r2SCAN run on Mg2Rh3Sn (100) (space group Cmmm) finished: surface energy = 1.72 J/m²